With r2SCAN+rVV10, we obtain for orthorhombic Cs2AgCuBr4 (Fddd, #70) a distance to the convex hull of 35 meV atom⁻¹, an energy of cohesion of 3.05 eV per atom and a crystal density of 4.63 g/cc. With r2SCAN, we obtain for monoclinic Hf4CoAuP2 (Pm, #6) a density of states at the Fermi energy including spin-orbit interaction of 0.38 per eV per atom.